Computed values

compound; space group; functional; remark; result
KBiSe2 (potassium bismuth selenide); R3m, No. 160; r2SCAN+D3(BJ)-ATM; -; orientationally averaged effective hole mass (harmonic average) 1.260 m0
Al3PO7; R3m, No. 160; TASK; -; orientationally averaged effective hole mass (harmonic average) 2.836 m0
Na2CaSiSe4; I-42m, No. 121; r2SCAN meta-GGA; -; orientationally averaged effective hole mass (harmonic average) 0.742 m0
NbRhSi (niobium rhodium silicide); F-43m, No. 216; r2SCAN meta-GGA; -; orientationally averaged effective hole mass (harmonic average) 0.410 m0
MgHgZn2Te4; I-42m; AM05; -; orientationally averaged effective hole mass (harmonic average) 0.200 m0
gallium vanadate; Cmcm, No. 63; DFT (PBEsol); -; "orientationally averaged effective hole mass (harmonic average) 1.758 m0; Voigt–Reuss–Hill shear modulus 57.89 GPa; Hill-averaged Young's modulus 146.2 GPa; maximum phonon frequency at Γ (simulation cell) 950.9 1/cm; Poisson's ratio from the Hill-averaged bulk and shear moduli 0.263; isotropic aggregate VP 6.373 km/s"
Cs2InBiIBr5; P1, No. 1; r2SCAN meta-GGA; doubtful; "orientationally averaged effective hole mass (harmonic average) 0.152 m0; Voigt–Reuss–Hill shear modulus 5.48 GPa; Hill-averaged Young's modulus 14.68 GPa; Poisson's ratio from the Hill-averaged bulk and shear moduli 0.341; isotropic aggregate VP 2.263 km/s"
Cd3HgSeTe3; R3m, No. 160; r2SCAN+D3(BJ); -; orientationally averaged effective hole mass (harmonic average) 0.137 m0